{"formula": "C54 TiSi2", "xc": "PBEsol", "electronic density of states near the Fermi level (within about 0.2 eV) [states/eV per atom]": 0.364, "unscreened plasma energy averaged over polarisation directions [eV]": 5.157, "(ρλ)_avg over directions [10⁻¹⁶ Ω m²]": 12.12, "experimental value": "plasma energy 4.2 eV (optical)"}
{"formula": "PtGe (platinum germanide)", "sg": "#186", "xc": "PBEsol", "remark": "doubtful", "electronic density of states near the Fermi level (within about 0.2 eV) [states/eV per atom]": 0.357, "average Fermi velocity [10⁵ m/s]": 3.605}
{"formula": "TaP (tantalum phosphide)", "sg": "#187", "xc": "r2SCAN", "electronic density of states near the Fermi level (within about 0.2 eV) [states/eV per atom]": 0.139, "unscreened plasma energy averaged over polarisation directions [eV]": 2.147, "in-plane Drude plasma frequency [eV]": 1.910, "unscreened plasma frequency along c [eV]": 2.555, "(ρλ)_avg over directions [10⁻¹⁶ Ω m²]": 50.93, "ab-plane ρ × λ [10⁻¹⁶ Ω m²]": 62.26}
{"formula": "Hf2Ge (hafnium germanide)", "sg": "#140", "xc": "PW91", "electronic density of states near the Fermi level (within about 0.2 eV) [states/eV per atom]": 0.390}